At the DFT (PBEsol) level, tetragonal Ti2TaNbRu4 (P4/mmm, #123) (under biaxial strain of +2% in the (001) plane, other dimensions fixed) shows a mean distance to the nearest neighbour of 2.714 Å, a shortest distance from Ru to its first shell of neighbours of 2.711 Å and a longest distance from Ru to its first shell of neighbours of 2.722 Å. According to PBE+D3(BJ), monoclinic InVSe4 (P2/m, #10) ([001], [010] shear strain component = +1.5%) has a mean distance to the nearest neighbour of 2.525 Å, a shortest distance from V to its first shell of neighbours of 2.480 Å and a longest distance from V to its first shell of neighbours of 2.500 Å. According to DFT (PBEsol), trigonal AgScOS (P3m1, #156) (using the AgInOS cell parameters) has a mean distance to the nearest neighbour of 2.286 Å and a mean distance from the Sc site to its 4 nearest neighbours of 2.222 Å. According to DFT (PBE), a sheet of Nb2Se3Te has a mean distance to the nearest neighbour of 2.641 Å, a height between the outermost atoms of 3.592 Å, a lattice constant a of 3.526 Å, a lattice constant b of 6.124 Å and a mean distance from the Nb site to its 6 nearest neighbours of 2.666 Å. At the DFT (PBE) level, IrCoSi2 (P21) (on the lattice of IrCoGe2) shows a mean distance to the nearest neighbour of 2.290 Å and a mean distance from the Si site to its 4 nearest neighbours of 2.372 Å. At the DFT (PBE) level, rhombohedral AgBi2 (R-3m, #166) (using the AgIn2 cell parameters) shows a mean distance to the nearest neighbour of 3.036 Å and a mean distance from the Bi site to its 12 nearest neighbours of 3.274 Å. At the DFT (PBE) level, TaWN2 (P-6m2) (on the lattice of TaNbN2) shows a mean distance to the nearest neighbour of 2.231 Å and a mean distance from the W site to its 6 nearest neighbours of 2.226 Å. At the DFT (PBE) level, a sheet of BiSb3Se6 shows a mean distance to the nearest neighbour of 2.821 Å, a height between the outermost atoms of 6.968 Å, a lattice constant a of 4.090 Å, a lattice constant b of 7.116 Å and a mean distance from the Se site to its first shell of neighbours of 2.939 Å. At the DFT (PBE) level, rhombohedral HfZrMo4N6 (R3, #146) (under biaxial strain of +1.6% in the (0001) plane, other dimensions fixed) shows a mean distance to the nearest neighbour of 2.226 Å, a shortest distance from Mo to its first shell of neighbours of 2.213 Å and a longest distance from Mo to its first shell of neighbours of 2.271 Å. According to DFT (PBEsol), trigonal TaNbN2 (P-3m1, #164) ([1-100], [0001] shear strain component = +2.25%) has a mean distance to the nearest neighbour of 2.172 Å, a shortest distance from Ta to its first shell of neighbours of 2.175 Å and a longest distance from Ta to its first shell of neighbours of 2.211 Å. At the DFT (PBE) level, chalcopyrite MgSiP2 (I-42d) (+3% biaxial strain in the (001) plane, other dimensions held) shows a mean distance to the nearest neighbour of 2.382 Å, a shortest distance from Si to its first shell of neighbours of 2.302 Å and a longest distance from Si to its first shell of neighbours of 2.302 Å. According to DFT (PBE), cubic MgZnGa4O8 (F-43m, #216) (under biaxial strain of +2.4% in the (110) plane, other dimensions fixed) has a mean distance to the nearest neighbour of 2.036 Å, a shortest distance from Mg to its first shell of neighbours of 2.025 Å and a longest distance from Mg to its first shell of neighbours of 2.045 Å. At the DFT (PBE) level, monoclinic WGeSi (Cm, #8) (under biaxial strain of +2% in the (001) plane, other dimensions fixed) shows a mean distance to the nearest neighbour of 2.655 Å, a shortest distance from W to its first shell of neighbours of 2.654 Å and a longest distance from W to its first shell of neighbours of 2.829 Å. According to DFT (PBE), monoclinic Si6Ge5Sn (Cm, #8) ([010], [100] shear strain component = +4.5%) has a mean distance to the nearest neighbour of 2.412 Å, a shortest distance from Sn to its first shell of neighbours of 2.543 Å and a longest distance from Sn to its first shell of neighbours of 2.644 Å. According to DFT (PBEsol), trigonal Fe3Co2Ni (P-3m1, #164) (under biaxial strain of +2.25% in the (0001) plane, other dimensions fixed) has a mean distance to the nearest neighbour of 2.420 Å, a shortest distance from Ni to its first shell of neighbours of 2.423 Å and a longest distance from Ni to its first shell of neighbours of 2.479 Å. At the DFT (PBEsol) level, NaScO2 (C2/m) (on the lattice of NaVO2) shows a mean distance to the nearest neighbour of 2.105 Å and a mean distance from the Sc site to its 6 nearest neighbours of 2.049 Å. According to DFT (LDA), trigonal WMoN2 (P3m1, #156) (under biaxial strain of +1.5% in the (0001) plane, other dimensions fixed) has a mean distance to the nearest neighbour of 2.155 Å, a shortest distance from N to its first shell of neighbours of 2.131 Å and a longest distance from N to its first shell of neighbours of 2.239 Å. At the DFT (PBEsol) level, rhombohedral LiInSn2O6 (R3, #146) (using the LiInTi2O6 cell parameters) shows a mean distance to the nearest neighbour of 1.983 Å and a mean distance from the Sn site to its 6 nearest neighbours of 2.045 Å. According to DFT (PBEsol), a nanosheet of InScSTe2 (in-plane strain: -1%, biaxial) has a mean distance to the nearest neighbour of 2.728 Å, a height between the outermost atoms of 6.569 Å, a shortest distance from Te to its first shell of neighbours of 2.799 Å and a longest distance from Te to its first shell of neighbours of 3.074 Å. At the PBE+D3(BJ) level, PTaF8 (Cmmm) (on the lattice of AsTaF8) shows a mean distance to the nearest neighbour of 1.846 Å and a mean distance from the P site to its 2 nearest neighbours of 1.656 Å. According to DFT (PBEsol), tetragonal Fe3Pt2Ni (P4/mmm, #123) (using the Fe3Co2Ni cell parameters) has a mean distance to the nearest neighbour of 2.381 Å and a mean distance from the Pt site to its 14 nearest neighbours of 2.636 Å. At the DFT (PBEsol) level, B2 NiAl (Pm-3m) (+1.6% biaxial strain in the (111) plane, other dimensions held) shows a mean distance to the nearest neighbour of 2.479 Å, a shortest distance from Al to its first shell of neighbours of 2.479 Å and a longest distance from Al to its first shell of neighbours of 2.514 Å. At the DFT (PBEsol) level, a nanosheet of SnTiS2Se2 shows a mean distance to the nearest neighbour of 2.493 Å, a height between the outermost atoms of 3.022 Å, a lattice constant a of 3.529 Å, a lattice constant b of 6.405 Å and a mean distance from the Ti site to its 6 nearest neighbours of 2.504 Å. According to DFT (PBE), a nanosheet of hafnium disulphide (HfS2) (using the TiS2 cell parameters) has a mean distance to the nearest neighbour of 2.504 Å, a height between the outermost atoms of 3.092 Å and a mean distance from the Hf site to its 6 nearest neighbours of 2.504 Å.